{"compound": "GaBrF", "space_group": "P1̄, triclinic", "method": "evGW0@PBEsol", "theoretical lowest direct bandgap [eV]": 4.733}